Calculated properties

low-density amorphous structure of InGaZnO4 at 5.24 grams per cubic centimetre, O atom (neighbours Zn at 1.94 Å (which has 4 O), Zn at 2.05 Å (4 O), In at 2.11 Å (4 O), In at 2.41 Å (6 O)), sample 4, generated by quenching, no defect introduced, smeared by 1 eV, energy axis anchored to the peak position measured for ZnO by r2SCAN with a full core hole (remark: such values missed their lab check; a learned potential made the glass) → onset energy of the oxygen K-edge NEXAFS spectrum at the 0.25 Mb level 531.70 eV, O K-edge XAS centroid (528–548 eV) 538.11 eV, O K-edge XAS peak position (1st of 3 peaks) 534.1 eV, O K-edge XAS peak position (peak 2 of 3) 536.0 eV, energy of the 3rd of 3 peaks in the O K-edge XAS spectrum 543.3 eV